Simulation summary

C1b MnPtSb; DFT-r2SCAN; largest phonon frequency in the Brillouin zone 202 1/cm; arithmetic mean of the phonon frequencies 138 1/cm; Debye temperature from the mean phonon frequency 264 K; largest phonon DOS gap 9 1/cm; energy of zero-point lattice vibrations 25.6 meV per atom; constant-volume specific heat capacity at 298 K 0.193 J/g·K
Cu2TiF8 in No. 12; r2SCAN+rVV10 (remark: has imaginary modes); phonon ω_min (imaginary modes negative) -111 1/cm; largest phonon frequency in the Brillouin zone 726 1/cm; highest LO phonon frequency at Γ 726 1/cm
KLaO2 in No. 166; DFT-r2SCAN; one-dimensional r.m.s. amplitude of vibration of potassium atoms at 298 K 0.124 Å; one-dimensional r.m.s. amplitude of vibration of lanthanum atoms at 298 K 0.078 Å; one-dimensional r.m.s. amplitude of vibration of oxygen atoms at 298 K 0.096 Å
molybdenum trioxide (MoO3) in No. 161; DFT-r2SCAN; average energy of the polar longitudinal-optic modes 66 meV